DFT results

- alpha-quartz SiO2 in P3221, P on Si's site next to S on O's site, in its lowest form at each charge: HSE06 (remark: the pair may not be bound; the supercell may bias an open shell's anisotropy; a charge isn't stable at this strain; not checked against measurements) formation energy relative to the unstrained crystal at +1.5% hydrostatic volume strain, charge +2, Fermi energy at the valence band edge 16 meV, formation energy at +2% (001) biaxial strain relative to the unstrained crystal, charge state +2, Fermi level at the valence band maximum 84 meV